Calculated properties

Within r2SCANh, MnIn7As8S32 [I-4] is found to have a mean atomic volume of 26 A^3/atom.